oxygen vacancy near the a-HfO<sub>2</sub>/a-Al<sub>2</sub>O<sub>3</sub> interface, 1.9 Å into the a-HfO<sub>2</sub> from interface 1 by DFT (r2SCAN) (remark: one site in one model; shallow levels aren't counted; the defect moves or rebonds away from this site; a lower structure may be missing) → stable charge with the Fermi level at the VBM of amorphous HfO2 2 e, stable charge with the Fermi level at the CBM of amorphous HfO2 -2 e
hydrogen interstitial near the heterointerface of an amorphous HfO<sub>2</sub> film on amorphous SiO<sub>2</sub>, on the a-HfO<sub>2</sub> side, 0.8 Å from interface 1, bonds: 1 O at charge +1, 2 Hf at charge -1 by hybrid DFT (HSE06) (remark: one site in one model; shallow levels aren't counted) → stable charge with the Fermi level at the VBM of amorphous HfO2 1 e, stable charge with the Fermi level at the CBM of amorphous HfO2 -1 e